PtRh3Ir2Ti2 (space group Fmmm) was studied in DFT-PBEsol, where its average volume per atom equals 14.0 Å3/atom.

Within optPBE-vdW, Nb2WHfC4 (space group Pmmm) is found to have an average volume per atom of 11.4 Å3/atom.